HCOOH on β-Si3N4(0001) with 6.0 F and 6.0 NH per nm², undissociated, 0.67 molecules/nm² by r2SCAN+rVV10 -> net Bader charge on the adsorbate 0.02 e, vacuum level shift on adsorption -0.27 eV
the gas-phase reaction AlMe2(OCH2CF3) → AlMe2 + OCH2CF3 by r2SCAN-D4//PBE0-D3(BJ) (remark: not checked against measurements) -> bond dissociation enthalpy at 298 K 476.8 kJ/mol